Relaxed structures from a DFT study of the reaction O-H* + O-ZnEt* → (O)2Zn* + C2H6 (later ligand exchange; following O-H* + ZnEt2 → O-ZnEt* + C2H6; the grafted Zn is bonded to one O and two OH of the surface) on hydroxylated β-Ga2O3(010), with 5.8 terminal OH and 5.8 bridging OH per nm²

They can include metastable forms and reference structures, such as a clean host or a free molecule. Learned potentials proposed many of the starting structures, and made any amorphous part.

A slab (Ga48H30O88Zn), relaxed in r2SCAN+rVV10 with the first 64 atoms held:
167
Lattice="11.595 0 0 -2.9132 11.8541 0 0 0 27.5" pbc="T T F"
H 0.086 2.013 6
H 5.876 2.017 6.003
H 3.481 5.823 6.08
H 9.279 5.826 6.08
H 0.776 6.104 6.14
H 6.575 6.106 6.142
H 3.143 9.469 6.338
H 8.938 9.467 6.337
O 2.661 6.245 6.366
O 8.458 6.245 6.366
O -0.102 5.953 6.536
O 5.697 5.956 6.538
O 2.764 10.25 6.752
O 8.56 10.249 6.75
O -0.211 1.915 6.909
O 5.583 1.913 6.912
H -0.789 7.461 7.334
H 5.008 7.463 7.335
H 4.661 0.448 7.402
H 10.461 0.448 7.402
H -1.98 11.414 7.382
H 3.818 11.414 7.382
H 4.384 3.201 7.571
H 10.173 3.206 7.567
Ga 0.117 4.928 8.009
Ga 5.914 4.929 8.009
Ga 2.827 6.977 7.999
Ga 8.624 6.977 8
O 1.466 0.061 8.066
O 7.262 0.062 8.067
O -1.32 7.886 8.054
O 4.476 7.888 8.054
O 1.3 11.826 8.138
O 7.098 11.827 8.137
O 1.547 3.789 8.156
O 7.344 3.789 8.156
O 4.306 3.982 8.152
O 10.102 3.982 8.155
O 1.374 8.075 8.206
O 7.172 8.075 8.206
Ga 1.709 9.922 8.244
Ga 7.506 9.922 8.244
Ga 1.116 1.959 8.26
Ga 6.912 1.959 8.261
Ga 2.921 4.041 9.534
Ga 8.717 4.042 9.535
Ga 4.236 1.048 9.644
Ga 10.034 1.049 9.644
O 2.686 2.036 9.598
O 8.483 2.036 9.598
O 0.06 5.902 9.586
O 5.857 5.903 9.587
O 2.857 5.961 9.554
O 8.654 5.961 9.554
Ga -0.03 7.827 9.558
Ga 5.768 7.827 9.558
O 0.17 9.834 9.603
O 5.967 9.835 9.604
Ga -1.381 10.825 9.586
Ga 4.416 10.825 9.586
O 2.834 9.941 9.747
O 8.632 9.941 9.747
O 0.026 1.931 9.768
O 5.823 1.93 9.769
O 9.944 3.978 11.05
O -1.289 7.884 11.042
O 4.5 7.874 11.044
O 1.549 3.847 11.132
O 7.333 3.859 11.134
O 4.16 3.985 11.052
Ga -0.033 4.829 11.063
Ga 5.763 4.866 11.102
Ga 2.897 6.983 11.092
Ga 8.696 7.013 11.066
O 1.334 8.005 11.14
O 7.123 8.013 11.137
O 4.391 11.823 11.149
O 4.28 0.039 11.183
O 10.063 0.049 11.184
Ga 1.336 1.872 11.213
Ga 7.118 1.879 11.216
Ga 1.555 9.983 11.21
Ga 7.341 9.991 11.206
O -1.393 11.815 11.152
O 2.781 2.05 12.647
Ga 3.013 4.035 12.572
Ga 8.76 4.061 12.557
O 0.049 5.893 12.565
O 2.831 5.949 12.616
O 5.832 5.908 12.62
O 8.613 5.974 12.587
Ga -0.11 7.807 12.563
Ga 5.653 7.821 12.571
O 0.105 9.791 12.647
O 5.889 9.805 12.639
Ga 4.349 1.045 12.728
Ga 10.136 1.081 12.714
O 0.168 1.91 12.727
O 5.951 1.931 12.743
O 8.556 2.074 12.653
O 2.717 9.937 12.741
O 8.512 9.952 12.729
Ga -1.463 10.8 12.696
Ga 4.323 10.817 12.697
O 10.064 4.001 13.998
O -1.395 7.853 14.018
O 1.593 3.856 14.141
O 4.296 3.973 14.059
Ga 0.063 4.876 14.077
Ga 8.612 6.972 14.128
O 4.381 7.88 14.06
O 7.082 7.995 14.137
O 10.067 0.057 14.24
Ga 1.401 1.862 14.234
Ga 7.185 1.931 14.231
O 7.406 3.937 14.179
Ga 5.843 4.959 14.213
Ga 2.827 6.904 14.209
O 1.269 7.928 14.17
Ga 1.464 9.927 14.226
Ga 7.264 9.996 14.211
O 4.363 11.847 14.235
O 4.296 0.011 14.252
O -1.424 11.805 14.251
Ga 3.076 3.979 15.491
Ga 8.963 4.01 15.503
Ga -0.267 7.833 15.523
Ga 5.613 7.88 15.488
O 0.03 1.951 15.65
O 2.795 2.119 15.592
O 8.553 2.167 15.621
O 0.09 5.927 15.599
O 0.07 9.687 15.588
O 5.86 9.744 15.571
O 2.85 5.838 15.689
O 8.649 5.913 15.669
O 5.854 6.021 15.695
O 8.545 9.913 15.736
Ga 4.237 1.019 15.802
Ga 9.995 1.048 15.804
O 5.864 1.995 15.766
O 2.771 9.853 15.773
Ga -1.382 10.787 15.8
Ga 4.396 10.817 15.767
H -0.031 2.741 16.217
H -0.37 5.446 16.327
H 9.187 6.41 16.352
H 6.441 1.602 16.456
H 2.212 10.299 16.455
H 8.011 10.323 16.457
O 10.288 4.03 16.855
Zn 4.347 5.93 16.98
O -1.322 7.523 17.02
O 10.184 0.015 17.274
O 3.934 4.083 17.257
O 4.747 7.78 17.252
H 3.994 8.375 17.338
O 1.529 11.844 17.283
O 4.38 11.829 17.28
H 4.669 3.47 17.362
H -1.685 8.31 17.436
O -1.201 11.512 17.437
H 0.932 0.156 17.707
H 0.641 11.691 17.66
H 3.527 11.73 17.73
H 6.407 11.735 17.692
H 9.994 4.016 17.769

A slab (Ga48H30O88Zn), relaxed in r2SCAN+rVV10 with the first 64 atoms held:
167
Lattice="11.595 0 0 -2.9132 11.8541 0 0 0 27.5" pbc="T T F"
H 0.086 2.013 6
H 5.876 2.017 6.003
H 3.481 5.823 6.08
H 9.279 5.826 6.08
H 0.776 6.104 6.14
H 6.575 6.106 6.142
H 3.143 9.469 6.338
H 8.938 9.467 6.337
O 2.661 6.245 6.366
O 8.458 6.245 6.366
O -0.102 5.953 6.536
O 5.697 5.956 6.538
O 2.764 10.25 6.752
O 8.56 10.249 6.75
O -0.211 1.915 6.909
O 5.583 1.913 6.912
H -0.789 7.461 7.334
H 5.008 7.463 7.335
H 4.661 0.448 7.402
H 10.461 0.448 7.402
H -1.98 11.414 7.382
H 3.818 11.414 7.382
H 4.384 3.201 7.571
H 10.173 3.206 7.567
Ga 0.117 4.928 8.009
Ga 5.914 4.929 8.009
Ga 2.827 6.977 7.999
Ga 8.624 6.977 8
O 1.466 0.061 8.066
O 7.262 0.062 8.067
O -1.32 7.886 8.054
O 4.476 7.888 8.054
O 1.3 11.826 8.138
O 7.098 11.827 8.137
O 1.547 3.789 8.156
O 7.344 3.789 8.156
O 4.306 3.982 8.152
O 10.102 3.982 8.155
O 1.374 8.075 8.206
O 7.172 8.075 8.206
Ga 1.709 9.922 8.244
Ga 7.506 9.922 8.244
Ga 1.116 1.959 8.26
Ga 6.912 1.959 8.261
Ga 2.921 4.041 9.534
Ga 8.717 4.042 9.535
Ga 4.236 1.048 9.644
Ga 10.034 1.049 9.644
O 2.686 2.036 9.598
O 8.483 2.036 9.598
O 0.06 5.902 9.586
O 5.857 5.903 9.587
O 2.857 5.961 9.554
O 8.654 5.961 9.554
Ga -0.03 7.827 9.558
Ga 5.768 7.827 9.558
O 0.17 9.834 9.603
O 5.967 9.835 9.604
Ga -1.381 10.825 9.586
Ga 4.416 10.825 9.586
O 2.834 9.941 9.747
O 8.632 9.941 9.747
O 0.026 1.931 9.768
O 5.823 1.93 9.769
Ga 5.755 4.812 11.039
O -1.286 7.87 11.044
O 4.504 7.912 11.045
O 7.34 3.836 11.133
O 1.533 3.854 11.134
O 4.134 3.967 11.058
O 9.953 3.976 11.068
Ga -0.039 4.862 11.105
Ga 2.911 7.005 11.073
Ga 8.697 6.995 11.079
O 1.334 8.006 11.133
O 7.136 8.02 11.142
O -1.404 11.821 11.15
O 4.407 11.823 11.146
O 4.271 0.045 11.183
O 10.073 0.041 11.183
Ga 1.317 1.875 11.22
Ga 7.128 1.877 11.214
Ga 1.55 9.989 11.207
Ga 7.36 9.986 11.214
O 5.82 5.916 12.502
Ga 8.823 4.036 12.606
Ga 2.927 4.058 12.571
O 0.03 5.876 12.636
O 8.605 5.945 12.585
O 2.855 5.983 12.603
Ga -0.101 7.795 12.561
Ga 5.675 7.827 12.571
O 0.105 9.807 12.645
Ga 10.155 1.037 12.73
Ga 4.338 1.06 12.723
O 5.968 1.892 12.746
O 2.755 2.047 12.655
O 8.587 2.048 12.666
O 5.912 9.807 12.657
O 2.721 9.957 12.729
Ga -1.455 10.824 12.705
Ga 4.336 10.805 12.684
O 0.155 1.923 12.755
O 8.518 9.979 12.753
O 4.236 3.935 13.994
Ga 5.804 4.856 13.979
O -1.391 7.871 14.003
O 7.354 3.867 14.095
Ga 8.648 6.909 14.15
O 4.432 7.921 14.093
O 1.309 7.988 14.109
O 7.123 7.984 14.141
Ga 1.427 1.937 14.24
Ga 7.242 1.866 14.22
O 1.577 3.902 14.163
O 9.992 4.052 14.178
Ga 2.872 6.987 14.154
Ga 1.46 9.949 14.214
Ga 7.264 9.97 14.236
O 4.418 11.798 14.242
O 4.279 0.027 14.256
O 10.102 0.043 14.282
Ga 0.003 4.931 14.255
O -1.393 11.842 14.258
O 5.695 5.911 15.399
Ga 3.205 4.063 15.54
Ga -0.241 7.791 15.479
Ga 5.725 7.769 15.516
O 8.629 2.204 15.633
Ga 8.596 4.137 15.571
O 0.058 9.655 15.631
O 5.878 9.671 15.646
O 5.947 1.907 15.74
O 2.842 2.204 15.653
O 2.709 5.902 15.67
O 0.234 6.023 15.716
O 8.682 5.981 15.709
O 2.761 9.86 15.742
Ga 4.265 1.059 15.792
Ga 10.075 1.118 15.799
O 0.134 2.005 15.759
H 1.669 5.948 15.839
O 8.568 9.909 15.814
Ga 4.415 10.749 15.767
Ga -1.357 10.81 15.786
H 6.491 1.435 16.413
H 0.688 1.659 16.485
H 2.213 10.244 16.459
H 8.012 10.409 16.466
H 9.432 6.854 16.57
H 9.358 8.433 16.796
O -1.613 7.692 16.918
O 4.264 4.189 17.153
O 7.551 4.163 17.242
Zn 5.956 5.28 17.165
O 4.407 0.049 17.298
O 10.221 0.033 17.263
O -1.34 11.828 17.298
O 4.391 11.822 17.255
O 5.817 7.295 17.38
H 7.382 3.248 17.491
H 4.252 3.369 17.656
H 3.569 11.68 17.747
H 0.61 11.779 17.682
H 6.428 11.76 17.65
H -2.172 11.729 17.78
H 6.009 7.941 18.063

A slab (Ga48H30O88Zn), relaxed in r2SCAN+rVV10 with the first 64 atoms held:
167
Lattice="11.595 0 0 -2.9132 11.8541 0 0 0 27.5" pbc="T T F"
H 0.086 2.013 6
H 5.876 2.017 6.003
H 3.481 5.823 6.08
H 9.279 5.826 6.08
H 0.776 6.104 6.14
H 6.575 6.106 6.142
H 3.143 9.469 6.338
H 8.938 9.467 6.337
O 2.661 6.245 6.366
O 8.458 6.245 6.366
O -0.102 5.953 6.536
O 5.697 5.956 6.538
O 2.764 10.25 6.752
O 8.56 10.249 6.75
O -0.211 1.915 6.909
O 5.583 1.913 6.912
H -0.789 7.461 7.334
H 5.008 7.463 7.335
H 4.661 0.448 7.402
H 10.461 0.448 7.402
H -1.98 11.414 7.382
H 3.818 11.414 7.382
H 4.384 3.201 7.571
H 10.173 3.206 7.567
Ga 0.117 4.928 8.009
Ga 5.914 4.929 8.009
Ga 2.827 6.977 7.999
Ga 8.624 6.977 8
O 1.466 0.061 8.066
O 7.262 0.062 8.067
O -1.32 7.886 8.054
O 4.476 7.888 8.054
O 1.3 11.826 8.138
O 7.098 11.827 8.137
O 1.547 3.789 8.156
O 7.344 3.789 8.156
O 4.306 3.982 8.152
O 10.102 3.982 8.155
O 1.374 8.075 8.206
O 7.172 8.075 8.206
Ga 1.709 9.922 8.244
Ga 7.506 9.922 8.244
Ga 1.116 1.959 8.26
Ga 6.912 1.959 8.261
Ga 2.921 4.041 9.534
Ga 8.717 4.042 9.535
Ga 4.236 1.048 9.644
Ga 10.034 1.049 9.644
O 2.686 2.036 9.598
O 8.483 2.036 9.598
O 0.06 5.902 9.586
O 5.857 5.903 9.587
O 2.857 5.961 9.554
O 8.654 5.961 9.554
Ga -0.03 7.827 9.558
Ga 5.768 7.827 9.558
O 0.17 9.834 9.603
O 5.967 9.835 9.604
Ga -1.381 10.825 9.586
Ga 4.416 10.825 9.586
O 2.834 9.941 9.747
O 8.632 9.941 9.747
O 0.026 1.931 9.768
O 5.823 1.93 9.769
Ga 5.753 4.812 11.038
O 4.504 7.911 11.044
O 7.34 3.839 11.136
O 1.533 3.853 11.13
O 4.134 3.965 11.058
O 9.949 3.98 11.073
Ga -0.038 4.861 11.102
Ga 2.91 7.004 11.074
Ga 8.702 6.999 11.075
O -1.28 7.866 11.054
O 1.335 8.005 11.131
O 7.136 8.018 11.142
O -1.407 11.821 11.149
O 4.407 11.824 11.147
O 4.273 0.045 11.182
O 10.072 0.041 11.182
Ga 1.318 1.875 11.221
Ga 7.128 1.877 11.213
Ga 1.549 9.987 11.208
Ga 7.359 9.985 11.214
O 5.823 5.916 12.5
Ga 8.815 4.043 12.605
Ga 2.927 4.056 12.571
O 0.023 5.87 12.633
O 2.853 5.979 12.601
O 8.603 5.955 12.594
Ga -0.085 7.794 12.58
Ga 5.669 7.826 12.571
O 0.105 9.809 12.639
Ga 10.154 1.042 12.725
Ga 4.338 1.057 12.722
O 5.966 1.898 12.745
O 2.757 2.045 12.652
O 8.585 2.054 12.669
O 5.907 9.806 12.655
O 2.719 9.953 12.729
Ga -1.456 10.821 12.703
Ga 4.331 10.801 12.683
O 0.152 1.929 12.753
O 8.517 9.973 12.751
O 4.238 3.94 13.997
Ga 5.802 4.859 13.978
O -1.372 7.875 14.019
O 7.36 3.874 14.102
Ga 8.652 6.974 14.116
O 4.432 7.902 14.097
O 1.305 7.985 14.106
O 7.114 7.994 14.14
Ga 1.427 1.929 14.239
Ga 7.234 1.856 14.216
O 1.578 3.892 14.153
O 9.982 4.071 14.195
Ga 0.013 4.929 14.247
Ga 2.859 6.983 14.157
Ga 1.45 9.94 14.216
Ga 7.259 9.979 14.236
O 4.412 11.794 14.242
O 4.286 0.026 14.255
O 10.092 0.047 14.273
O -1.395 11.841 14.253
O 5.768 5.915 15.4
Ga 3.194 4.063 15.539
Ga 5.712 7.773 15.523
O 2.841 2.204 15.649
O 8.627 2.182 15.634
Ga 8.6 4.092 15.566
Ga -0.279 7.79 15.56
O 0.067 9.67 15.617
O 5.867 9.672 15.646
O 5.945 1.912 15.735
O 2.708 5.894 15.668
O 0.263 6.01 15.699
O 8.68 5.994 15.689
O 2.761 9.847 15.741
Ga 4.264 1.057 15.789
Ga 10.081 1.1 15.802
O 0.132 1.996 15.761
H 1.639 5.943 15.823
O 8.554 9.922 15.784
Ga 4.404 10.75 15.772
Ga -1.364 10.796 15.781
H 6.488 1.443 16.412
H 9.251 6.534 16.37
H 0.688 1.634 16.481
H 2.206 10.208 16.463
H 8.004 10.392 16.458
O -1.507 7.627 16.974
H 9.491 8.384 17.007
O 4.268 4.181 17.152
O 7.575 4.187 17.226
Zn 5.934 5.276 17.172
O 10.205 0.03 17.273
O 4.404 0.068 17.308
O -1.353 11.835 17.282
O 4.375 11.828 17.255
O 5.777 7.291 17.387
H 7.437 3.281 17.524
H 4.264 3.356 17.646
H 3.549 11.689 17.741
H 0.604 11.79 17.681
H 6.408 11.765 17.654
H -2.168 11.712 17.787
H 5.949 7.936 18.075

A slab (Ga48H30O88Zn), relaxed in r2SCAN+rVV10 with the first 64 atoms held:
167
Lattice="11.595 0 0 -2.9132 11.8541 0 0 0 27.5" pbc="T T F"
H 0.086 2.013 6
H 5.876 2.017 6.003
H 3.481 5.823 6.08
H 9.279 5.826 6.08
H 0.776 6.104 6.14
H 6.575 6.106 6.142
H 3.143 9.469 6.338
H 8.938 9.467 6.337
O 2.661 6.245 6.366
O 8.458 6.245 6.366
O -0.102 5.953 6.536
O 5.697 5.956 6.538
O 2.764 10.25 6.752
O 8.56 10.249 6.75
O -0.211 1.915 6.909
O 5.583 1.913 6.912
H -0.789 7.461 7.334
H 5.008 7.463 7.335
H 4.661 0.448 7.402
H 10.461 0.448 7.402
H -1.98 11.414 7.382
H 3.818 11.414 7.382
H 4.384 3.201 7.571
H 10.173 3.206 7.567
Ga 0.117 4.928 8.009
Ga 5.914 4.929 8.009
Ga 2.827 6.977 7.999
Ga 8.624 6.977 8
O 1.466 0.061 8.066
O 7.262 0.062 8.067
O -1.32 7.886 8.054
O 4.476 7.888 8.054
O 1.3 11.826 8.138
O 7.098 11.827 8.137
O 1.547 3.789 8.156
O 7.344 3.789 8.156
O 4.306 3.982 8.152
O 10.102 3.982 8.155
O 1.374 8.075 8.206
O 7.172 8.075 8.206
Ga 1.709 9.922 8.244
Ga 7.506 9.922 8.244
Ga 1.116 1.959 8.26
Ga 6.912 1.959 8.261
Ga 2.921 4.041 9.534
Ga 8.717 4.042 9.535
Ga 4.236 1.048 9.644
Ga 10.034 1.049 9.644
O 2.686 2.036 9.598
O 8.483 2.036 9.598
O 0.06 5.902 9.586
O 5.857 5.903 9.587
O 2.857 5.961 9.554
O 8.654 5.961 9.554
Ga -0.03 7.827 9.558
Ga 5.768 7.827 9.558
O 0.17 9.834 9.603
O 5.967 9.835 9.604
Ga -1.381 10.825 9.586
Ga 4.416 10.825 9.586
O 2.834 9.941 9.747
O 8.632 9.941 9.747
O 0.026 1.931 9.768
O 5.823 1.93 9.769
O 9.944 3.977 11.05
O -1.289 7.884 11.042
O 4.5 7.873 11.045
O 1.549 3.847 11.132
O 7.333 3.858 11.134
O 4.16 3.985 11.053
Ga -0.033 4.829 11.063
Ga 5.763 4.866 11.102
Ga 2.897 6.982 11.092
Ga 8.696 7.012 11.066
O 1.334 8.005 11.139
O 7.123 8.013 11.137
O 4.392 11.824 11.149
O 4.279 0.04 11.183
O 10.063 0.048 11.185
Ga 1.336 1.872 11.214
Ga 7.118 1.879 11.216
Ga 1.555 9.983 11.209
Ga 7.342 9.991 11.207
O -1.392 11.815 11.152
O 2.781 2.05 12.648
Ga 3.014 4.035 12.574
Ga 8.761 4.06 12.557
O 0.049 5.893 12.564
O 2.832 5.95 12.617
O 5.831 5.907 12.62
O 8.614 5.973 12.586
Ga -0.109 7.807 12.562
Ga 5.653 7.82 12.572
O 0.105 9.792 12.647
O 5.89 9.804 12.639
Ga 4.348 1.047 12.727
Ga 10.137 1.08 12.715
O 0.169 1.911 12.729
O 5.951 1.933 12.742
O 8.557 2.073 12.654
O 2.717 9.936 12.739
O 8.512 9.952 12.73
Ga -1.463 10.801 12.697
Ga 4.324 10.816 12.696
O 10.065 4.001 13.999
O -1.394 7.852 14.017
O 1.592 3.857 14.144
O 4.293 3.971 14.061
Ga 0.063 4.878 14.077
Ga 8.614 6.969 14.128
O 4.386 7.88 14.064
O 7.086 7.994 14.14
O 10.067 0.057 14.241
Ga 1.401 1.862 14.237
Ga 7.187 1.93 14.229
O 7.406 3.936 14.177
Ga 5.841 4.955 14.212
Ga 2.83 6.908 14.209
O 1.269 7.928 14.167
Ga 1.464 9.927 14.223
Ga 7.265 9.996 14.213
O 4.364 11.846 14.233
O 4.294 0.011 14.25
O -1.423 11.805 14.253
Ga 3.071 3.981 15.494
Ga 8.963 4.01 15.503
Ga -0.267 7.834 15.522
Ga 5.621 7.877 15.491
O 2.796 2.12 15.593
O 8.552 2.167 15.624
O 0.093 5.929 15.6
O 0.071 9.687 15.589
O 5.861 9.743 15.571
O 0.03 1.949 15.653
O 2.853 5.843 15.689
O 8.65 5.912 15.67
O 5.852 6.015 15.694
O 8.546 9.914 15.739
Ga 4.239 1.021 15.799
Ga 9.995 1.046 15.805
O 5.865 1.996 15.758
O 2.771 9.852 15.763
Ga -1.38 10.787 15.802
Ga 4.396 10.814 15.764
H -0.036 2.743 16.215
H -0.367 5.448 16.328
H 9.19 6.411 16.352
H 6.44 1.618 16.455
H 2.214 10.287 16.451
H 8.012 10.326 16.459
O 10.292 4.03 16.853
Zn 4.347 5.932 16.983
O -1.328 7.522 17.016
O 4.447 0.003 17.287
O 10.182 0.012 17.274
O 3.897 4.097 17.273
O 4.798 7.766 17.272
O 4.382 11.807 17.288
H 4.602 3.461 17.434
H -1.699 8.307 17.429
H 4.088 8.397 17.429
O -1.197 11.509 17.44
H 0.942 0.164 17.706
H 0.645 11.699 17.661
H 3.517 11.73 17.72
H 6.405 11.728 17.69
H 10 4.017 17.768

A slab (Ga48H30O88Zn), relaxed in r2SCAN+rVV10 with the first 64 atoms held:
167
Lattice="11.595 0 0 -2.9132 11.8541 0 0 0 27.5" pbc="T T F"
H 0.086 2.013 6
H 5.876 2.017 6.003
H 3.481 5.823 6.08
H 9.279 5.826 6.08
H 0.776 6.104 6.14
H 6.575 6.106 6.142
H 3.143 9.469 6.338
H 8.938 9.467 6.337
O 2.661 6.245 6.366
O 8.458 6.245 6.366
O -0.102 5.953 6.536
O 5.697 5.956 6.538
O 2.764 10.25 6.752
O 8.56 10.249 6.75
O -0.211 1.915 6.909
O 5.583 1.913 6.912
H -0.789 7.461 7.334
H 5.008 7.463 7.335
H 4.661 0.448 7.402
H 10.461 0.448 7.402
H -1.98 11.414 7.382
H 3.818 11.414 7.382
H 4.384 3.201 7.571
H 10.173 3.206 7.567
Ga 0.117 4.928 8.009
Ga 5.914 4.929 8.009
Ga 2.827 6.977 7.999
Ga 8.624 6.977 8
O 1.466 0.061 8.066
O 7.262 0.062 8.067
O -1.32 7.886 8.054
O 4.476 7.888 8.054
O 1.3 11.826 8.138
O 7.098 11.827 8.137
O 1.547 3.789 8.156
O 7.344 3.789 8.156
O 4.306 3.982 8.152
O 10.102 3.982 8.155
O 1.374 8.075 8.206
O 7.172 8.075 8.206
Ga 1.709 9.922 8.244
Ga 7.506 9.922 8.244
Ga 1.116 1.959 8.26
Ga 6.912 1.959 8.261
Ga 2.921 4.041 9.534
Ga 8.717 4.042 9.535
Ga 4.236 1.048 9.644
Ga 10.034 1.049 9.644
O 2.686 2.036 9.598
O 8.483 2.036 9.598
O 0.06 5.902 9.586
O 5.857 5.903 9.587
O 2.857 5.961 9.554
O 8.654 5.961 9.554
Ga -0.03 7.827 9.558
Ga 5.768 7.827 9.558
O 0.17 9.834 9.603
O 5.967 9.835 9.604
Ga -1.381 10.825 9.586
Ga 4.416 10.825 9.586
O 2.834 9.941 9.747
O 8.632 9.941 9.747
O 0.026 1.931 9.768
O 5.823 1.93 9.769
O -1.289 7.885 11.042
O 4.5 7.874 11.045
O 1.549 3.847 11.132
O 7.333 3.859 11.133
O 4.16 3.985 11.052
O 9.944 3.979 11.05
Ga -0.033 4.829 11.063
Ga 5.763 4.867 11.102
Ga 2.897 6.983 11.091
Ga 8.696 7.013 11.066
O 1.335 8.005 11.14
O 7.123 8.013 11.137
O 4.391 11.823 11.149
O 4.28 0.039 11.183
O 10.063 0.049 11.184
Ga 1.335 1.871 11.213
Ga 7.118 1.879 11.216
Ga 1.556 9.983 11.209
Ga 7.341 9.991 11.207
O -1.393 11.815 11.152
O 2.781 2.05 12.648
Ga 3.014 4.035 12.574
Ga 8.76 4.061 12.557
O 0.049 5.894 12.564
O 2.831 5.95 12.615
O 5.831 5.906 12.622
O 8.614 5.974 12.587
Ga -0.11 7.808 12.562
Ga 5.654 7.82 12.572
O 0.105 9.791 12.647
O 5.89 9.805 12.639
Ga 4.348 1.047 12.726
Ga 10.136 1.081 12.715
O 0.168 1.91 12.728
O 5.951 1.932 12.742
O 8.556 2.074 12.653
O 2.717 9.936 12.74
O 8.512 9.951 12.73
Ga -1.463 10.801 12.697
Ga 4.324 10.816 12.696
O 10.064 4.001 13.998
O -1.395 7.854 14.018
O 1.591 3.857 14.142
O 4.292 3.973 14.063
Ga 0.061 4.878 14.076
Ga 8.613 6.971 14.128
O 4.384 7.881 14.061
O 7.084 7.994 14.14
O 10.068 0.057 14.241
Ga 1.401 1.862 14.236
Ga 7.186 1.93 14.229
O 7.406 3.937 14.178
Ga 5.841 4.955 14.215
Ga 2.829 6.908 14.207
O 1.269 7.93 14.169
Ga 1.465 9.927 14.225
Ga 7.265 9.996 14.213
O 4.364 11.847 14.233
O 4.296 0.011 14.25
O -1.423 11.806 14.251
Ga 3.066 3.982 15.494
Ga 8.962 4.01 15.503
Ga -0.266 7.835 15.522
Ga 5.615 7.878 15.491
O 2.796 2.12 15.591
O 8.553 2.167 15.622
O 0.091 5.928 15.598
O 0.072 9.689 15.59
O 5.861 9.744 15.571
O 0.029 1.95 15.651
O 2.851 5.844 15.685
O 8.649 5.913 15.67
O 5.851 6.016 15.698
O 8.548 9.915 15.738
Ga 4.239 1.022 15.797
Ga 9.995 1.047 15.805
O 5.865 1.997 15.756
O 2.773 9.854 15.769
Ga -1.379 10.79 15.802
Ga 4.398 10.818 15.766
H -0.034 2.742 16.217
H -0.367 5.448 16.327
H 9.188 6.41 16.352
H 6.44 1.62 16.454
H 2.215 10.293 16.454
H 8.013 10.324 16.458
O 10.29 4.029 16.854
Zn 4.344 5.931 16.982
O -1.322 7.522 17.019
O 4.448 0.005 17.286
O 10.181 0.012 17.275
O 3.873 4.102 17.279
O 4.765 7.776 17.259
O 4.381 11.821 17.284
H -1.688 8.307 17.437
H 4.025 8.384 17.364
O -1.195 11.525 17.434
H 4.551 3.447 17.47
H 0.934 0.161 17.706
H 0.646 11.704 17.662
H 3.521 11.734 17.723
H 6.404 11.73 17.691
H 9.996 4.024 17.769
